Calculated properties

Crystal  System  Theory  Result
carbon-depositing step CH2C* → CH2* + C* on mixed aluminum/iridium-terminated IrAl(110)  -  rev-vdW-DF2  r‡(C–C), breaking bond 2.19 Å; modulus of the imaginary harmonic frequency of the transition structure on a rigid slab 253 1/cm; q_Bader(ads) at the TS -1.20 e; ZPE correction to E_a,fwd -0.07 eV
CCHCC* dissociation into CHC* and C2* on Ir(211)  -  rev-vdW-DF2  r‡(C–C), breaking bond 2.03 Å; modulus of the imaginary harmonic frequency of the transition structure on a rigid slab 439 1/cm; q_Bader(ads) at the TS -0.93 e; ZPE correction to E_a,fwd -0.10 eV
surface dissociation step CCCC(ad) → 2 C2(ad) on CoAl(110), Al/Co termination  -  rev-vdW-DF2  r‡(C–C), breaking bond 1.91 Å; modulus of the imaginary harmonic frequency of the transition structure on a rigid slab 452 1/cm; q_Bader(ads) at the TS -3.13 e; ZPE correction to E_a,fwd -0.06 eV
reaction CH2C* → CH2* + C* on Si-terminated C54-TiSi2(111)  -  rev-vdW-DF2  r‡(C–C), breaking bond 2.17 Å; modulus of the imaginary harmonic frequency of the transition structure on a rigid slab 394 1/cm; q_Bader(ads) at the TS -2.67 e; ZPE correction to E_a,fwd -0.08 eV
CCH2CHCH(O)CHC* dissociation into CHCH(O)CHC* and CH2C* on Ru(0001)  -  rev-vdW-DF2  r‡(C–C), breaking bond 1.98 Å; modulus of the imaginary harmonic frequency of the transition structure on a rigid slab 217 1/cm; q_Bader(ads) at the TS -1.64 e; ZPE correction to E_a,fwd -0.05 eV
reaction (Cp)* → CHCHCHCHCH* on Rh(111) precovered with 3.0 I per nm²  slab area 1.01 × 10⁻¹⁴ cm² per cell  rev-vdW-DF2  r‡(C–C), breaking bond 1.99 Å; modulus of the imaginary harmonic frequency of the transition structure on a rigid slab 515 1/cm; q_Bader(ads) at the TS -0.31 e; ZPE correction to E_a,fwd -0.09 eV
the reaction C2H5* → CH3* + CH2* on N-terminated ε-TaN(10-11)  -  rev-vdW-DF2  r‡(C–C), breaking bond 2.20 Å; modulus of the imaginary harmonic frequency of the transition structure on a rigid slab 486 1/cm; q_Bader(ads) at the TS -0.75 e; ZPE correction to E_a,fwd -0.14 eV
CHCCHC* → 2 CHC* on Cu(111)  -  rev-vdW-DF2  r‡(C–C), breaking bond 2.09 Å; modulus of the imaginary harmonic frequency of the transition structure on a rigid slab 364 1/cm; q_Bader(ads) at the TS -1.09 e; ZPE correction to E_a,fwd -0.09 eV
reaction cyclo[CCHCHCHCHCH]* → CHCHCHCHCHC* on N/Ti-terminated TiN(100)  -  rev-vdW-DF2  r‡(C–C), breaking bond 2.35 Å; modulus of the imaginary harmonic frequency of the transition structure on a rigid slab 294 1/cm; q_Bader(ads) at the TS -0.70 e; ZPE correction to E_a,fwd -0.11 eV
CH2C(CH2)NCCHN* → CH2C(CH2)NC* + HCN* over Ni-terminated δ-Ni2Si (100) (b < a < c)  -  rev-vdW-DF2  r‡(C–C), breaking bond 1.93 Å; modulus of the imaginary harmonic frequency of the transition structure on a rigid slab 347 1/cm; q_Bader(ads) at the TS -0.86 e; ZPE correction to E_a,fwd -0.11 eV
the reaction chain-C6* → CCCC* + C2* on Al/Ni-terminated NiAl(110)  chain-C6: a chain of bare carbon atoms  rev-vdW-DF2  r‡(C–C), breaking bond 2.07 Å; modulus of the imaginary harmonic frequency of the transition structure on a rigid slab 381 1/cm; q_Bader(ads) at the TS -3.84 e; ZPE correction to E_a,fwd -0.03 eV
bond scission of adsorbed CCCCC that gives CCC* and C2* on the Al-terminated (110) surface of Al3Ta  -  rev-vdW-DF2  r‡(C–C), breaking bond 2.12 Å; modulus of the imaginary harmonic frequency of the transition structure on a rigid slab 394 1/cm; ZPE correction to E_a,fwd -0.02 eV